## Ir(111) surface, no adsorbates or surface termination groups, reaction SiMe3* → SiMe2* + Me* (further dissociation; following SiMe3(NMe2) → SiMe3* + NMe2*; the grafted Si is bonded to one Ir of the surface), 1.02 nm² slab cell
r²SCAN+rVV10 results
q_Bader of the reacting Ir atom at the TS: -0.03 e
q_Bader of the reacting Si atom at the TS: 2.56 e
q_Bader of the reacting C atom at the TS: -0.68 e